- CCCHCO(ads) → CHCC(ads) + CO(ads) on Ir(100): rev-vdW-DF2 C–C separation in the transition state of the bond undergoing scission 2.09 Å, ν$_{imag}$ of the transition state (magnitude, slab frozen) 561 cm-1, net Bader charge of the adsorbate at the transition state -0.68 e, zero-point energy correction to the forward activation energy -0.09 eV
- surface reaction CHCHCHCCH_ads → CHCHCH_ads + CHC_ads on NiAl(100), Al termination: rev-vdW-DF2 C–C separation in the transition state of the bond undergoing scission 2.21 Å, ν$_{imag}$ of the transition state (magnitude, slab frozen) 302 cm-1, net Bader charge of the adsorbate at the transition state -4.01 e, zero-point energy correction to the forward activation energy -0.07 eV